Simulation summary

r²SCAN gives near-interface oxygen vacancy in a-HfO2/a-InGaZn4O7 (1.8 Å from interface 1 on the amorphous InGaZn4O7 side) (remark: one site in one model; one charge is only metastable; the glass itself may hold the carrier; a lower structure may be missing; the same calculation in HSE06 missed its lab check) a thermodynamic charge-state transition energy (+2/0) measured from the valence band top of amorphous InGaZn4O7 of 2.11 eV.
TASK predicts that near-interfacial V_O defect with one N atom added, a-Al2O3 on a-InGaZn4O7 (0.7 Å from interface 1 on the amorphous Al2O3 side) (remark: one site in one model; the glass itself may hold the carrier; the same calculation in HSE06 missed its lab check) has a thermodynamic charge-state transition energy (0/-1) measured from the valence band top of amorphous InGaZn4O7 of 1.32 eV.